Computed values

compound; symmetry; method; remark; result
BePb4S5; Immm; r2SCAN; -; "crystallographic density D_x 6.932 g/cm3; average nearest-neighbour interatomic distance 2.697 Å; a-axis length 3.849 Å; b-axis length 5.882 Å; cell parameter along the c axis 21.12 Å; mean distance between the beryllium site and the 6 closest atoms 2.616 Å"
FrInS2; C2/c, No. 15; vdW-DF-cx; doubtful: it includes the strain energy of another functional's geometry; ΔE_f -0.99 eV/atom
HgZn3Se2Te2; P3m1, No. 156; PET-MAD-S 1.6 (machine-learned potential); -; "Voigt–Reuss–Hill shear modulus 21.37 GPa; VRH Young's modulus 55.95 GPa; single-crystal elastic constant C11 75.22 GPa; single-crystal elastic constant C12 34.18 GPa; single-crystal elastic constant C13 30.62 GPa; single-crystal elastic constant C33 100.7 GPa"
MgHg3S2Te2; R3m, No. 160; PBEsol; -; ΔE_f -0.42 eV/atom